Simulation summary

NaLiPr2Te4 in P2/m was studied in r2SCAN+rVV10 shifted to the HSE06 gap, where its refractive index at 589 nm (perpendicular to the bc plane) equals 3.02, its refractive index at 589 nm (along b) equals 3.30 and its refractive index at 589 nm (along c) equals 3.30.

Within DFT (r2SCAN), Ti5Ir4Zn in P4/mmm is found to have a permittivity at 633 nm (ε1) of 5.1 and a permittivity at 633 nm (ε2) of 16.

Within r2SCAN+rVV10, La5PtSe4 in I4/mmm is found to have an energy of formation of -2.04 eV per atom.

Within DFT (r2SCAN), Ca2Pd12As7 in P-3 is found to have a states at the Fermi level per eV per atom of its element (Ca 3d) of 0.37, a states at the Fermi level per eV per atom of its element (Pd 4d) of 0.44, a states at the Fermi level per eV per atom of its element (As 4s) of 0.053 and a states at the Fermi level per eV per atom of its element (As 4p) of 0.62.

Pr3GdAl4O12 in R32 was studied in DFT (r2SCAN), where its net moment without the 4f moments of Pr equals 7 μB per formula unit and its magnetisation without the 4f moments of Pr equals 0.38 T.

Within DFT (r2SCAN), La5Si2Sb in I4/mcm is found to have a states at the Fermi level per eV per atom of its element (La 5d) of 0.81, a states at the Fermi level per eV per atom of its element (La 4f) of 0.076, a states at the Fermi level per eV per atom of its element (Si 3p) of 0.15, a states at the Fermi level per eV per atom of its element (Sb 5s) of 0.022 and a states at the Fermi level per eV per atom of its element (Sb 5p) of 0.12.

Within DFT (r2SCAN), Ag5F2 in C2/m is found to have a unscreened plasma energy of free electrons of 4.53 eV, a least unscreened plasma energy over polarisations of 2.38 eV, an interband onset of 1.73 eV, a sunlight absorbed by an opaque piece of 48 %, a daylight through a 10 nm film of 50 % and a width of hyperbolic range of 1.04 eV.

defect chalcopyrite zinc aluminum selenide was studied in r2SCAN shifted to the HSE06 gap, where its refractive index at long wavelengths equals 2.38, its electronic permittivity equals 5.65, its refractive index at 589 nm equals 2.50, its birefringence at long wavelengths equals 0.002, its birefringence at 589 nm equals 0.005 and its Abbe number equals 16.

Within r2SCAN+rVV10, KAlGeSe3 in P21/m is found to have a mean Bader charge (K) of 0.81 e, a mean Bader charge (Al) of 2.23 e, a mean Bader charge (Ge) of 0.56 e and a mean Bader charge (Se) of -1.20 e.

Na2ThUN4 in P2/m was studied in hybrid DFT (HSE06), where its calculated band gap equals 2.33 eV.

Within r2SCAN+rVV10, ReCl6 in R-3 is found to have an elastic constant (C11) of 32.9 GPa, an elastic constant (C12) of 12.6 GPa, an elastic constant (C13) of 7.9 GPa, an elastic constant (C33) of 40.0 GPa, an elastic constant (C44) of 9.1 GPa and an elastic constant (C14) of 0.9 GPa.

Within DFT (r2SCAN), MgTi2W in P4/mmm is found to have an interband ε2 (0.5 eV) of 55, an interband ε2 (0.75 eV) of 27, an interband ε2 (1 eV) of 31, an interband ε2 (1.25 eV) of 33, an interband ε2 (1.5 eV) of 32 and an interband ε2 (2 eV) of 22.